DFT results

r²SCAN gives B$_{6}$OsReRu (Pmn2$_{1}$, no. 31) a bulk modulus of 318 GPa.
r2SCAN+rVV10 predicts that HgCd2SeS2 (Imm2) has a bulk modulus of 60 GPa.